[DFT-HSE06] La2BaGeTe2 (P-3m1, #164): volume = 35.9 Å³ per atom